{"formula": "dissociative electron capture by gaseous CoF(OH) to give Co(OH) + F⁻", "xc": "B2GP-PLYP-D3(BJ)//ωB97X-D3(BJ)", "remark": "not checked against measurements; an electronic state is unsure", "thermochemical threshold at 0 K [eV]": 2.18}
{"formula": "amorphous In-Ga-Zn oxide (In:Ga:Zn = 3:2:1)", "case": "O atom (bonded to 2 In, 1 Ga and 1 Zn; to 1 In, 1 Ga and 1 Zn without the defect; 3.93 Å from the defect) at an O vacancy holding one H (charge -1; as H on metal; the missing O was bonded to 2 In and 2 Ga; nearest metals In at 2.0 Å, In at 2.3 Å, Ga at 2.3 Å, Ga at 2.3 Å and In at 2.9 Å)", "xc": "LAK on r2SCAN geometries", "remark": "such values missed their lab check; a learned potential made the glass; it may ionize in a larger cell; metals trap two of the electrons, and in HSE06 such forms are almost never as stable as charge +1; the sign means little, as η is near 1", "¹⁷O QCC (C_Q) [MHz]": -2.14}
{"formula": "Si(111):H (one H per top Si atom) after 2.6 nm⁻² of the H is displaced by F", "case": "reaction H(surface) + HF(g) → F(surface) + H2(g), periodic surface cell, 1.15 nm² in area", "xc": "HSE06//r2SCAN+rVV10", "remark": "r2SCAN+rVV10 missed its lab check on metals", "average reaction energy from zero to this coverage [eV]": -0.82, "average reaction energy from 0.9 per nm² to this coverage [eV]": -0.81}
{"formula": "hydroxylated α-Al2O3(0001), with 15.3 bridging OH per nm²", "case": "reaction O-H* + GaEt3 → O-GaEt2* + C2H6 (first ligand exchange), 1.37 nm² cell", "xc": "transition-state theory on HSE06-D3(BJ)//r2SCAN+rVV10", "remark": "r2SCAN+rVV10 missed its lab check on barriers; a higher saddle may lie on the way; a lower path may exist", "base-10 logarithm of the rate constant (s⁻¹) at 100 °C, with the adsorbed state as the initial state": -3.9, "base-10 logarithm of the rate constant (s⁻¹) at 200 °C, with the adsorbed state as the initial state": -0.2, "base-10 logarithm of the rate constant (s⁻¹) at 300 °C, with the adsorbed state as the initial state": 2.2, "base-10 logarithm of the rate constant (s⁻¹) at 400 °C, with the adsorbed state as the initial state": 3.8}
{"formula": "wurtzite GaN with Sr on 25% of the cation sites and Sn on 25% of the cation sites", "case": "stress-free, one quasi-random Ga24Sr12Sn12N48 cell, single domain", "xc": "HSE06", "remark": "not checked against measurements", "elastic tensor component C11 [GPa]": 198, "elastic tensor component C12 [GPa]": 100, "elastic tensor component C13 [GPa]": 86, "elastic tensor component C33 [GPa]": 199, "elastic tensor component C44 [GPa]": 55}
{"formula": "α-quartz SiO₂(0001) surface with 9.7 F atoms/nm²", "case": "etch step (*O)2SiF2 + FNO(g) → (*O)SiF3 + *ONO (FNO breaking the Si-O back bond), simulation box with 1.44 nm² in-plane area", "xc": "transition-state theory on rev-vdW-DF2//r2SCAN+rVV10", "remark": "r2SCAN+rVV10 missed its lab check on barriers; a lower path may exist", "common logarithm of the rate in s⁻¹ per empty site for crossing the barrier from the gas at 1 Torr and 25 °C": -9.6, "common logarithm of the rate in s⁻¹ per empty site for crossing the barrier from the gas at 1 Torr and 250 °C": -5.3, "common logarithm of the rate in s⁻¹ per empty site for crossing the barrier from the gas at 1 Torr and 600 °C": -2.8, "log10 of the forward rate constant (s⁻¹) at 25 °C, starting from the adsorbed reactant": -1.2, "log10 of the forward rate constant (s⁻¹) at 250 °C, starting from the adsorbed reactant": 3.7}
{"formula": "amorphous indium gallium oxide with an atomic In:Ga ratio of 1:2", "case": "O atom (neighbours Ga at 1.86 Å (which has 4 O), Ga at 1.91 Å (4 O), In at 2.16 Å (5 O)), quenched structure 1, no defects", "xc": "HSE06 ΔSCF on r2SCAN geometries", "remark": "not checked against measurements; a learned potential made the glass", "ΔEB(O 1s) with respect to the pristine-film O average [eV]": 0.48}
{"formula": "perovskite SrTiO₃:Ca (4 Ca_Sr per 8 f.u.)", "case": "single SQS, (111) film under 0% biaxial strain, space group P1", "xc": "PBEsol", "remark": "not checked against measurements", "lowest zone-centre optical mode frequency (40-atom cell, LO–TO splitting neglected) [cm⁻¹]": 38, "maximum optical phonon frequency at Γ (40-atom cell, LO–TO splitting neglected) [cm⁻¹]": 813}
{"formula": "gallia", "sg": "C2/m, No. 12", "case": "β-gallia-type structure, axes b < c < a, β = 104°, in hydrostatic tension", "xc": "HSE06 on r2SCAN geometries", "remark": "not checked against measurements; in r2SCAN an instability sets in before the peak", "σ_ideal in hydrostatic tension (est. at r2SCAN ε_peak) [GPa]": 18.0}
{"formula": "Hf(NEt2)4 adsorbed on amorphous HfO2 with 6.7 OH per nm²", "case": "not dissociated, surface concentration 0.42E14 cm-2", "xc": "HSE06-D3//r2SCAN+rVV10", "remark": "not checked against measurements; one small patch, and a learned potential made the glass; at best metastable, as a reacted form is lower in r2SCAN+rVV10", "E_ads (negative for stable adsorption) [eV]": -1.72}
{"formula": "2-atom W cluster on the bare, p(2×2)-reconstructed Ge(100) surface with buckled dimers", "case": "most stable isomer identified, with any surface reaction", "xc": "HSE06+D3(BJ)//r2SCAN+rVV10", "remark": "the same calculation in r2SCAN+rVV10 missed its lab check; may include a change of the surface itself; an atom lies within the surface; it reacts with the surface, and a lower structure may well be missing", "Eb = [n E_adatom/slab − E_cluster/slab − (n − 1) E_slab]/n [eV]": 0.25, "E_bind per atom, free-atom reference (positive = stable) [eV]": 5.45}
{"formula": "gaseous triisopropoxoaluminium (Al(OiPr)3)", "case": "Al atom (bonded to 3 O), single molecule in vacuum", "xc": "r2SCAN+rVV10", "minimum bond distance r_min(Al–O) [Å]": 1.68, "longest Al–O bond [Å]": 1.69}